Computed values

formula	symmetry	system	theory	remark	isotropic ¹⁷⁷Hf hyperfine coupling a [MHz]	axial ¹⁷⁷Hf hyperfine coupling b (A∥ = a + 2b) [MHz]
monoclinic HfO2	#14	Lu replacing Hf, charge 0, spin 1/2, about C1 symmetry, nucleus: Hf with 7 O at 2.04 to 2.20 Å, 2.11 Å from the atom with the most spin	r²SCAN on HSE06 geometries	a lower, rearranged state exists; the isotropic part lacks core polarization	-18.1	-0.61